Computed values

CuPt(110) surface [Pmc21, orthorhombic], film thickness 11.4 Å
functional: optPBE-vdW
density of states within about 0.2 eV of the Fermi energy: 0.783 states/eV per atom

Ru2Rh [P-3m1], (10-11) surface, 9.2 Å film
functional: OFR2
density of states within about 0.2 eV of the Fermi energy: 1.401 states/eV per atom

Hf2Se6Ta [C2/m, monoclinic]
functional: r2SCAN+SOC
density of states within about 0.2 eV of the Fermi energy: 0.314 states/eV per atom

Al4CoGe2Y2 [I4/mmm, tetragonal]
functional: DFT (LDA)
density of states within about 0.2 eV of the Fermi energy: 0.249 states/eV per atom